First-principles data

low-density non-crystalline InGaZnO₄ (mass density 5.53 g/cm³), O atom (bonded to 2 In and 1 Ga; 2.64 Å from the defect) at interstitial H (charge -1; as H on metal; nearest metals Zn at 1.7 Å, In at 1.9 Å, Zn at 2.9 Å, In at 2.9 Å and In at 3.4 Å) by LAK on r2SCAN geometries (remark: such values missed their lab check; a learned potential made the glass; usually not the lowest form at this charge) => quadrupole coupling C_Q of ¹⁷O 5.13 MHz
amorphous In-Ga-Zn oxide (In:Ga:Zn = 2:1:1), O atom (bonded to 1 In, 1 Ga and 1 Zn; 3.92 Å from the defect) at an O vacancy (charge 0; the missing O was bonded to 3 In and 1 Ga; nearest metals In at 1.5 Å, In at 1.9 Å, Ga at 2.4 Å, In at 2.8 Å and Zn at 3.2 Å) by LAK on r2SCAN geometries (remark: such values missed their lab check; a learned potential made the glass; includes a lasting rearrangement of the glass) => quadrupole coupling C_Q of ¹⁷O 3.38 MHz